Computed values

Q: What does optB86b-vdW give for 2H-VSe2 [P63/mmc]?
A: The E_form is -0.72 eV/atom.